First-principles data

Calculations on a Mg-on-Zr substitution (MgZr) in monoclinic ZrO2 (overall spin moment 0 μB when the defect charge is 0, 1 μB when it is -1) with DD-r²SCAN (remark: one charge is never the lowest (negative U); one vibration describes it poorly; such values missed their lab check) yield an effective phonon energy (charge 0, along the 0/-1 configuration coordinate) of 91 meV, a Huang Rhys factor (charge -1, from the geometry of charge 0) of 110 and an effective phonon energy (charge -1, along the 0/-1 configuration coordinate) of 37 meV.

Calculations on a Ge-on-Hf substitution (GeHf) in HfZrO4 (space group Pc) (overall spin moment 1 μB when the defect charge is +1, 0 μB when it is 0) with HSE (remark: such values missed their lab check) yield an effective phonon energy (charge +1, along the +1/0 configuration coordinate) of 27 meV, a relaxation energy (charge 0, from the geometry of charge +1) of 1.54 eV, a Huang Rhys factor (charge 0, from the geometry of charge +1) of 45, an effective phonon energy (charge 0, along the +1/0 configuration coordinate) of 31 meV and an emission width at 0 K (electron capture at charge +1) of 0.58 eV.